Simulation summary

- trigonal LiNbO$_{3}$, Mn$_\text{Li}$, 1 in every 8 substituted: DFT-PBE substitutional energy 2.85 eV
- KMgScN$_{2}$ (space group P-4m2, tetragonal), V$_\text{Mg}^{0}$, 40-atom supercell, elemental reference states: optB88-vdW (remark: doubtful: it includes the strain energy of another functional's geometry) defect formation enthalpy ΔH$_{f}$ 4.45 eV
- WTeCrMoO12 (space group P4): AM05+U (remark: doubtful: it includes the strain energy of another functional's geometry) energy of mixing ΔE$_{mix}$ (reference states: WTeMo$_{2}$O$_{12}$ and WTeCr$_{2}$O$_{12}$, both in space group P4) 27.96 meV atom⁻¹
- LaFe$_{4}$P$_{12}$ (space group Im-3, cubic), V$_\text{Fe}^{0}$, calculated in a cell of 34 atoms: DFT-PBE average outward breathing displacement of the defect's nearest neighbours 0.036 Å, greatest distance moved by any host atom 0.043 Å
- cubic SrSi$_{2}$: DFT-PBEsol calculated energy separation between the highest filled and lowest empty states 0.000 eV
- Ba$_{2}$OI$_{2}$ (space group Ibam, orthorhombic), V$_\text{I}^{0}$, 30-atom supercell, elemental reference states: DFT (LDA) defect formation enthalpy ΔH$_{f}$ 4.01 eV
- Al8Te4Se3S, sheet: GLLB-SC average electron effective mass 0.52 m0
- Sn$_{2}$Ge$_{2}$S$_{7}$Se (space group P3m1, trigonal): PET-OMAD-S+D3(BJ) (machine-learned potential) average volume per atom 19.8 Å³ per atom
- β-InSe, Cl$_\text{Se}$, 1 in every 16 substituted: r²SCAN+D4 (remark: doubtful: the moment doesn't fit the electron count, so bands are partly filled on this k-mesh) net spin magnetic moment per cell 0.556 Bohr magnetons, largest on-site spin moment 0.056 Bohr magnetons
- Ge4Si3C (space group R3m), Sn substituting for Si (site 1 of 3), 1 in 12: GFN1-xTB (tight binding) electronic DOS in a window of about ±0.4 eV centered on the Fermi energy 0.332 states/eV per atom
- Zn$_{3}$Pb$_{5}$O$_{8}$ (space group P4mm, tetragonal), Ga$_\text{Pb}$ (site 1 of 5), 1 in every 10 substituted: vdW-DF-cx (remark: doubtful) net spin magnetic moment per cell 0.375 Bohr magnetons, largest on-site spin moment 0.129 Bohr magnetons
- VGe2Sb (space group R3m), (11-20) surface, 3.6 Å film: DFT-PBEsol E$_{vac}$ − E$_{VBM}$ 4.78 eV